DFT results

InGaZnO₄ in a low-density amorphous state at 5.53 g/cm³, O atom (bonded to 1 In and 3 Zn at 1.93 to 2.31 Å), non-defective cell, melt-quench realization 5 by r²SCAN with semicore states (remark: such values missed their lab check; a learned potential made the glass) => NQCC C_Q for ¹⁷O 2.66 MHz